Compound  System  Functional  Remark  Result
amorphous indium-gallium oxide (3:1 In:Ga)  In atom (bonded to 5 O; to 6 O without the defect; 2.42 Å from the defect) at an O vacancy (charge 0; the missing O was bonded to 4 In; nearest metals In at 1.8 Å, In at 2.2 Å, In at 2.3 Å, In at 2.4 Å and Ga at 3.6 Å)  r²SCAN  such values missed their lab check, which had only other elements; a learned potential made the glass  ¹¹⁵In NMR quadrupolar coupling parameter C_Q -238 MHz; EFG asymmetry parameter η 0.43
low-density a-InGaZnO₄ model with ρ = 5.53 g·cm⁻³  In atom (neighbours O at 2.06, 2.14, 2.21 and 2.63 Å; H at 1.69 Å; nearest metal In at 3.17 Å; 1.69 Å from the defect) at an O vacancy holding two H (charge 0; as two H on metals; the missing O was bonded to 1 In, 1 Ga and 1 Zn; nearest metals Zn at 2.6 Å, In at 2.6 Å, Ga at 2.7 Å, Zn at 2.9 Å and Zn at 3.2 Å)  r²SCAN  such values missed their lab check, which had only other elements; a learned potential made the glass  ¹¹⁵In NMR quadrupolar coupling parameter C_Q -591 MHz; EFG asymmetry parameter η 0.21
amorphous phase of In-Ga-Zn-O with 2:1:1 cation stoichiometry  In atom (bonded to 5 O; 2.65 Å from the defect) at interstitial H (charge +1; as a hydroxyl; nearest metals In at 2.6 Å, In at 2.7 Å, In at 2.7 Å, Zn at 2.8 Å and Ga at 3.2 Å)  LAK on r²SCAN geometries  such values missed their lab check, which had only other elements; a learned potential made the glass  ¹¹⁵In NMR quadrupolar coupling parameter C_Q -100 MHz
amorphous phase of In-Ga-Zn-O with 5:1:3 cation stoichiometry  In atom (bonded to 6 O; 3.90 Å from the defect) at interstitial H (charge -1; as H on metal; nearest metals Zn at 1.7 Å, Zn at 1.8 Å, Zn at 1.9 Å, In at 3.3 Å and In at 3.3 Å)  LAK on r²SCAN geometries  such values missed their lab check, which had only other elements; a learned potential made the glass; usually not the lowest form at this charge  ¹¹⁵In NMR quadrupolar coupling parameter C_Q 164 MHz
amorphous indium-zinc oxide (1:2 In:Zn)  In atom (bonded to 5 O; 2.70 Å from the defect) at interstitial H (charge +1; as a hydroxyl; nearest metals Zn at 2.4 Å, Zn at 2.6 Å, Zn at 2.6 Å, In at 2.7 Å and Zn at 2.8 Å)  HSE06 on r²SCAN geometries  such values missed their lab check, which had only other elements; a learned potential made the glass  ¹¹⁵In NMR quadrupolar coupling parameter C_Q -300 MHz
amorphous In-Ga-Zn oxide (In:Ga:Zn = 4:2:3)  In atom (bonded to 5 O at 2.10 to 2.41 Å), defect-free, quenched sample 2  r²SCAN with semicore states  such values missed their lab check, which had only other elements; a learned potential made the glass; the sign means little, as η is near 1  ¹¹⁵In NMR quadrupolar coupling parameter C_Q 279 MHz
amorphous In2O3  In atom (bonded to 5 O at 2.04 to 2.28 Å), defect-free, quenched sample 2  r²SCAN  such values missed their lab check, which had only other elements; a learned potential made the glass  ¹¹⁵In NMR quadrupolar coupling parameter C_Q -201 MHz; EFG asymmetry parameter η 0.29
amorphous phase of In-Ga-Zn-O with 5:1:6 cation stoichiometry  In atom (bonded to 4 O; to 5 O without the defect; 2.45 Å from the defect) at an O vacancy (charge 0; the missing O was bonded to 2 In and 2 Zn; nearest metals Zn at 2.1 Å, In at 2.3 Å, Zn at 2.3 Å, In at 2.5 Å and Zn at 2.9 Å)  LAK on r²SCAN geometries  such values missed their lab check, which had only other elements; a learned potential made the glass; it may ionize in a larger cell  ¹¹⁵In NMR quadrupolar coupling parameter C_Q 360 MHz
amorphous In-Zn oxide (In:Zn = 1:1)  In atom (bonded to 6 O at 2.09 to 2.33 Å), defect-free, quenched sample 4  HSE06 on r²SCAN geometries  such values missed their lab check, which had only other elements; a learned potential made the glass  ¹¹⁵In NMR quadrupolar coupling parameter C_Q -253 MHz
amorphous phase of In-Ga-Zn-O with 4:1:1 cation stoichiometry  In atom (bonded to 6 O; 4.00 Å from the defect) at an O vacancy holding one H (charge +1; as H on metal; the missing O was bonded to 1 In and 2 Ga; nearest metals Ga at 1.8 Å, In at 2.3 Å, Ga at 2.7 Å, In at 3.6 Å and In at 3.6 Å)  LAK on r²SCAN geometries  such values missed their lab check, which had only other elements; a learned potential made the glass  ¹¹⁵In NMR quadrupolar coupling parameter C_Q 170 MHz
amorphous In-Ga-Zn oxide (In:Ga:Zn = 3:1:1)  In atom (bonded to 5 O; 3.55 Å from the defect) at interstitial H (charge -1; as H on metal; nearest metals Ga at 1.6 Å, Ga at 2.1 Å, Ga at 3.1 Å, In at 3.2 Å and In at 3.2 Å)  HSE06 on r²SCAN geometries  such values missed their lab check, which had only other elements; a learned potential made the glass; usually not the lowest form at this charge  ¹¹⁵In NMR quadrupolar coupling parameter C_Q -205 MHz
amorphous In-Ga oxide (In:Ga = 1:1)  In atom (bonded to 6 O; 3.91 Å from the defect) at an O vacancy (charge +2; the missing O was bonded to 1 In and 2 Ga; nearest metals Ga at 1.7 Å, Ga at 1.8 Å, In at 2.1 Å, Ga at 3.0 Å and Ga at 3.2 Å)  HSE06 on r²SCAN geometries  such values missed their lab check, which had only other elements; a learned potential made the glass  ¹¹⁵In NMR quadrupolar coupling parameter C_Q 289 MHz
amorphous indium-zinc oxide (2:1 In:Zn)  In atom (bonded to 6 O and 1 H; to 6 O without the defect; 2.10 Å from the defect) at interstitial H (charge -1; as H on metal; nearest metals In at 1.8 Å, In at 2.1 Å, In at 2.7 Å, Zn at 3.1 Å and Zn at 3.4 Å)  LAK on r²SCAN geometries  such values missed their lab check, which had only other elements; a learned potential made the glass; usually not the lowest form at this charge  ¹¹⁵In NMR quadrupolar coupling parameter C_Q 161 MHz
amorphous In-Ga oxide (In:Ga = 1:2)  In atom (bonded to 6 O; 3.93 Å from the defect) at an O vacancy holding one H (charge +1; as H on metal; the missing O was bonded to 1 In and 2 Ga; nearest metals Ga at 1.9 Å, Ga at 2.0 Å, In at 2.3 Å, In at 3.3 Å and Ga at 3.5 Å)  HSE06 on r²SCAN geometries  such values missed their lab check, which had only other elements; a learned potential made the glass; the sign means little, as η is near 1  ¹¹⁵In NMR quadrupolar coupling parameter C_Q -173 MHz
amorphous In-Ga-Zn oxide (In:Ga:Zn = 10:1:1)  In atom (bonded to 5 O at 2.10 to 2.18 Å) (the 3rd highest in coupling of 3 such), defect-free, quenched sample 2  r²SCAN with semicore states  such values missed their lab check, which had only other elements; a learned potential made the glass  ¹¹⁵In NMR quadrupolar coupling parameter C_Q 184 MHz